Calculated properties

amorphous Ga-Zn oxide (Ga:Zn = 5:1), Ga atom (bonded to 4 O; 3.76 Å from the defect) at interstitial H (charge -1; as H on metal; nearest metals Ga at 1.6 Å, Zn at 2.0 Å, Ga at 3.1 Å, Zn at 3.1 Å and Zn at 3.2 Å) by r2SCAN meta-GGA (remark: not checked against measurements; a learned potential made the glass; usually not the lowest form at this charge; includes a lasting rearrangement of the glass; without the cell's charged background, about 0.2 eV higher per unit of positive charge; with the core hole its sign may differ) → initial-state Ga 1s core-level shift (CLS) from the mean Ga binding energy in the defect-free film -0.04 eV, Ga 1s binding energy shift without final-state effects, relative to the same atom in the absence of the defect -0.04 eV